1. MgTaCoZn in #216: r2SCAN G 61 GPa, Young's modulus 162 GPa
2. SrMnGe in #129: r²SCAN+rVV10 G 37 GPa, Young's modulus 88 GPa
3. Ag3NbO4 in P-1: r2SCAN G 9 GPa, Young's modulus 25 GPa
4. L12 PtAu3: r2SCAN G 20 GPa, Young's modulus 59 GPa
5. ScHfN2 in #166: PBEsol G 185 GPa, Young's modulus 444 GPa
6. Pd11Ag24As in #8: r2SCAN G 34 GPa, Young's modulus 93 GPa
7. KZr4Ni2P3Te2 in #166: r2SCAN G 52 GPa, Young's modulus 132 GPa
8. Hf2TaC3 in #12: r2SCAN G 217 GPa, Young's modulus 517 GPa